Simulation summary

crystal  symmetry  method  energy of mixing from Ag2ZnGeSe4 and Ag2ZnTiSe4 in the I-4 structure [meV/atom]
Ag₄Zn₂TiGeSe₈  No. 5  HSE  -0.679